First-principles data

formula	case	theory	remark	mean length of the bonds involved in the stretch [Å]	longitudinal interatomic force constant (Cartesian IFC) of the bond [eV/Å²]	portion of the band attributable to the stated motion [%]
SiO2(101) (α-cristobalite, 4.9 single silanols/nm²)	band of the symmetric N-C stretch of CH3 bonded to N (the lower in wavenumber of 2 such; one mode per cell) at the reacting site after the step Al-O-H* + Hf(NMe2)4 → Al-O-Hf(NMe2)3* + HNMe2 (earlier: AlMe3 monomer binds at O-H and loses Me as CH4, then H2O replaces the grafted group's Me with OH, releasing CH4 (twice)), computational cell 1.6 nm² in area	r2SCAN+rVV10	the product may have lower forms	1.466	18.8	64